First-principles data

[HSE06 ΔSCF on r2SCAN+rVV10 geometries] pristine GaN(10-10), surface N atom (bonded to 3 Ga, and to Si of the adsorbate; 0.1 Å above the adsorbate-free surface's top heavy atom) beside reacted SiH(NMe2)3 (split into C4H13N2Si (on Ga and N) and C2H6N (on Ga)), coverage 1.01 per nm² (remark: its lab check passed, but had no case like this; other products may be lower): N 1s binding energy (referenced to the vacuum level of the adsorbate-free surface, calibrated to one measured line) = 402.32 eV, ΔBE(N 1s) vs. the substrate peak = 0.53 eV
[r2SCAN+rVV10 on r2SCAN geometries] bare W(110), one impact of a neutral 5 eV H atom, incident along the normal, on a line that passes 0.87 Å from W at the top and 0.84 Å from W 2.1 Å below the top, slab at 0 K, at the moment of the greatest force on the projectile (remark: not checked against measurements; one trajectory, not a mean; leaves out the loss to the electrons, which may be larger): potential energy referenced to the undisturbed surface and a distant projectile = 1.33 eV
[hybrid DFT (HSE06)] 4H-SiC (P63mc), Mg on Si's site next to Mg on Si's site, on the hexagonal site of Si and the quasi-cubic site of Si, net spin 2 μB at charge 0 and 3 μB at charge -1, in a metastable form at charge 0 (remark: may be a broken-symmetry spin state; the spin is unsure; such energies were too low in their lab check): Eem for electron capture at q = 0 (vertical, if radiative) = 2.28 eV, vertical photoionisation energy for electron release from charge state -1 = 2.82 eV, vertical emission energy for radiative hole capture at charge state -1 = 0.32 eV, vertical photoionisation energy for hole release from charge state 0 = 0.86 eV
[r2SCAN+rVV10] one adsorbed Nb atom on an Rh(100) substrate (remark: this method missed its lab check on metal adatoms; the program warned about an electronic state; one such structure, met by chance): adsorption energy vs. the gas-phase atom in the incorporated or restructured geometry = -7.600 eV
[ωB97X-V] intermediate in the gas-phase exchange of ligands between WOF4 and Al(C2H5)3 to give WO(C2H5)F3 and Al(C2H5)2F, singlet, with both the old and the new bonds: Hirshfeld charge of the first reactant fragment = 0.02 e
[r2SCAN ΔSCF on r2SCAN+rVV10 geometries] structurally distorted (100)-oriented cubic TaN with a bare surface, N atom (bonded to H and 2 C, and to Ta of the surface) of intact adsorbed pyrrole, coverage 0.65 per nm² (remark: its lab check passed, but had no case like this; the thin slab distorts; the surface is metastable, as it has a lower form; the slab is probably too thin, so it may be 0.4 eV off): binding energy of the N 1s photoemission line (zero at the Fermi level, calibrated using one measured line) = 400.01 eV, ΔBE(N 1s) vs. the substrate peak = 1.59 eV, initial-state component of the N 1s binding energy shift with respect to the substrate line = 0.23 eV, core-hole screening contribution to the N 1s BE shift relative to the substrate signal = 1.36 eV
[optB88-vdW on rev-vdW-DF2 geometries] unmodified cobalt (0001), ordered monolayer of the carboxylic acid C13H10O2 (R-COOH → RCOO* + ½ H2, R = biphenyl-4-yl), 3.17 molecules per nm², 1 per cell (remark: not checked against measurements; noisy by about 0.05 eV): WF of the uncoated surface = 5.23 eV
[HSE06 on r2SCAN geometries] amorphous 3:2:1 indium-gallium-zinc oxide, In atom (bonded to 6 O; 3.94 Å from the defect) at interstitial H (charge +1; as a hydroxyl; nearest metals Zn at 2.4 Å, In at 2.5 Å, Zn at 2.5 Å, Ga at 2.6 Å and Zn at 2.7 Å) (remark: such values missed their lab check, which had only other elements; a learned potential made the glass): ¹¹⁵In quadrupolar coupling constant C_Q = 263 MHz
[ωB97X-D3(BJ)] gaseous W(NH2)2Cp2: permanent dipole moment = 1.94 D
[DFT (r2SCAN)] Cl occupying a Cu site at the coincidence-site-lattice Σ5 (310)[001] symmetric tilt boundary in θ-CuAl2, substituting for Cu on the boundary plane, one solute atom per 0.91 nm² (remark: not checked against measurements; the solute relaxes over 1 Å off that site): segregation energy from its most stable form, off the lattice sites beside an empty Cu site, in bulk CuAl2 (negative if bound) = -0.33 eV
[DFT (PBEsol)] TaAl3 (I4/mmm, No. 139), D022 structure, in shear on (110) along [1-10], other stresses relaxed: Cauchy shear stress at 1.4% shear strain = 1.10 GPa, Cauchy shear stress at 3.5% shear strain = 2.76 GPa, Cauchy shear stress at 7% shear strain = 5.42 GPa, Cauchy shear stress at 10.5% shear strain = 7.75 GPa, Cauchy shear stress at 14% shear strain = 9.45 GPa
[HSE06-D3(BJ)//r2SCAN+rVV10] amorphous Si2N2O with NH2, OH and NH surface densities of 1.7, 3.4 and 3.4 nm⁻², respectively, etch step (*N)(*O)2Si(NH2) + H2O(g) → (*N)(*O)Si(NH2)(OH) + *OH (H2O breaking the Si-O back bond), at the Si that starts bonded to O at 1.63, O at 1.64, N at 1.71 and N at 1.72 Å, whose 1.63 Å bond breaks, 1.18 nm² cell (remark: not checked against measurements; its edge-sharing tetrahedra may be unusually reactive; one patch of a glass that a learned potential made; one site of one small amorphous model; the surface is metastable, as it has a lower form): reaction energy from separated reactants to product = 0.32 eV
[RPBE] Mg segregant at the Ta-terminated Rh(111)/WC-type TaN(0001) coincidence interface, one solute atom per 1.00 nm², matched at 16:13 surface cells, rotated by 13.9°, TaN strained by 1.5% and 1.5% (remark: the same calculation in r2SCAN missed its lab check; an idealized interface, with no sites tried inside the TaN; the conductor would break within itself first): change in ideal work of separation per segregant atom, Rice-Wang thermodynamic model, segregant on the TaN fracture surface (negative if embrittling) = 0.24 eV
[DFT (r2SCAN)] amorphous gallium zinc oxide with an atomic Ga:Zn ratio of 1:5, Zn atom (bonded to 4 O; 3.89 Å from the defect) at an O vacancy holding one H (charge +1; as H on metal; the missing O was bonded to 1 Ga and 3 Zn; nearest metals Zn at 1.7 Å, Zn at 2.1 Å, Zn at 2.2 Å, Ga at 3.0 Å and Zn at 3.4 Å) (remark: not checked against measurements; a learned potential made the glass; without the cell's charged background, about 0.2 eV higher per unit of positive charge; with the core hole its sign may differ): Zn 1s binding energy shift in the initial-state approximation, relative to the Zn mean in the pristine film = 0.17 eV, initial-state chemical shift of the Zn 1s XPS binding energy from the same atom's defect-free value = -0.14 eV
[r2SCAN+rVV10] zinc blende ZnO with Na on 4.17% of the cation sites and Y on 4.17% of the cation sites, stress-free, one quasi-random Zn44Na2Y2O48 cell: volume per cation site = 24.04 Å³
[PBEsol on r2SCAN geometries] Nb2N (P-31m, No. 162), germanium impurity atoms dissolved, rich limits set by the pure elements or spontaneous vacancies, ignoring other compounds (remark: the same calculation in r2SCAN missed its lab check): equilibrium activation energy Q for diffusion via Nb vacancies in the Nb-rich limit, measured from its lowest-energy site = 6.12 eV, Q (V_Nb mechanism, equilibrium, N-rich, from the most stable site) = 4.10 eV